Within G0W0@ωB97X-D3(BJ)//ωB97X-D3(BJ), gaseous Si(tBu)F3 (name: (tert-butyl)trifluorosilane) (remark: not checked against measurements) is found to have a binding energy of occupied level 12, counted from the highest, with levels of like energy grouped of 20.2 eV, a binding energy of occupied level 13, counted from the highest, with levels of like energy grouped of 22.9 eV, a binding energy of occupied level 14, counted from the highest, with levels of like energy grouped of 26.0 eV, a binding energy of occupied level 15, counted from the highest, with levels of like energy grouped of 37.5 eV and a binding energy of occupied level 16, counted from the highest, with levels of like energy grouped of 38.3 eV.
Within G0W0@ωB97X-D3(BJ)//ωB97X-D3(BJ), gaseous GeMe(NH2)3 (name: triamino(methyl)germane) (remark: not checked against measurements) is found to have a binding energy of occupied level 12, counted from the highest, with levels of like energy grouped of 22.5 eV, a binding energy of occupied level 13, counted from the highest, with levels of like energy grouped of 26.0 eV and a binding energy of occupied level 14, counted from the highest, with levels of like energy grouped of 26.8 eV.
Within G0W0@ωB97X-D3(BJ)//ωB97X-D3(BJ), gaseous SiH2(thf) (name: dihydrido(tetrahydrofuran)silicon) (remark: not checked against measurements) is found to have a binding energy of occupied level 12, counted from the highest, with levels of like energy grouped of 20.8 eV, a binding energy of occupied level 13, counted from the highest, with levels of like energy grouped of 24.8 eV, a binding energy of occupied level 14, counted from the highest, with levels of like energy grouped of 26.1 eV and a binding energy of occupied level 15, counted from the highest, with levels of like energy grouped of 33.3 eV.